DFT results

- TiSi2O6 (C2/c), Nb on Ti's site, in the growth that favours it most: r2SCAN with HSE06 band edges formation energy with Fermi level in mid gap -0.88 eV
- MgAgAs-type ErPdSb: revTPSS volume 23 Å³ per atom
- orthorhombic Fe3B (Pnma): r2SCAN + SOC magnetic anisotropy constant 0.016 MJ/m³, magnetic anisotropy energy 0.0013 meV per magnetic atom [measured: Fe3B (phase not stated): magnetic anisotropy constant -0.3 MJ/m³ (298 K)]
- Ir3NiRh3 (P63/m): r2SCAN + SOC magnetic anisotropy constant 2.79 MJ/m³, magnetic anisotropy energy 1.7 meV per magnetic atom, magnetic anisotropy field 28 T, magnetic hardness parameter 7.60, bound on the energy product 12 kJ/m³
- AlIrO6Sn (P-31c): r2SCAN shifted to the HSE06 gap refractive index at 589 nm 0.35
- 1T-vanadium disulfide: r2SCAN + SOC orbital moments (spins along c, S) 0.002 μB, orbital moments (spins along b, S) 0.002 μB
- AlBa2Pd2 (R-3m): r2SCAN+rVV10 field gradient Vzz (Ba) -4.47 ×10²¹ V/m², field gradient's asymmetry (Ba) 0.00, quadrupole coupling size (Ba) 25.5 MHz, highest NQR line (Ba) 12.7 MHz
- melt-quenched amorphous Hf16.67O66.67Si16.67, chromium-on-hafnium substitution: HSE06 (remark: this method failed its lab check; a learned potential made the glass) standard deviation over sites of the transition level above valence band (+1/0) 0.25 eV, standard deviation over sites of the transition level above valence band (0/-1) 0.55 eV, standard deviation over sites of the transition level above valence band (-1/-2) 0.54 eV